Simulation summary

According to DFT-HSE06, monoclinic Rb$_{2}$KScBr$_{6}$ [No. 12] has a calculated smallest valence-to-conduction band separation at the same k-point of 4.77 eV and a calculated band gap including spin-orbit coupling of 4.72 eV.
According to DFT-r2SCAN, rhombohedral Ag$_{6}$SnF$_{12}$ [No. 148] has a mean net atomic charge of Ag from Bader analysis of 0.98 e, a mean net atomic charge of Sn from Bader analysis of 2.82 e and a mean net atomic charge of F from Bader analysis of -0.72 e.
At the r2SCAN+rVV10 level, triclinic C$_{10}$H$_{15}$ClN$_{4}$O$_{2}$S [No. 2] shows a slope of E$_{g}$ versus pressure of -73.2 meV/GPa, a calculated band gap volume deformation potential of 0.91 eV, a calculated direct-gap volume deformation potential a$_{V}$ of 0.81 eV and a K of 12.4 GPa.
At the DFT-r2SCAN level, rhombohedral YNi$_{4}$ZnGa$_{2}$ [No. 166] shows an absorption cross section per unit volume of a small sphere in water from 400 to 700 nm of 25 μm²/μm³ and an absorption cross section per unit volume of a small sphere in water from 700 to 1350 nm of 4.8 μm²/μm³.